Computed values

VTaSb2O10 (space group Cm) was studied in DFT (LDA), where its mean distance from Ta to its 6 nearest neighbours equals 1.985 Å and its mean distance from V to its 6 nearest neighbours equals 1.898 Å. NbTaScYO8 (space group P2) was studied in DFT (r2SCAN), where its mean distance from Ta to its 6 nearest neighbours equals 2.008 Å and its mean distance from Nb to its 6 nearest neighbours equals 2.018 Å.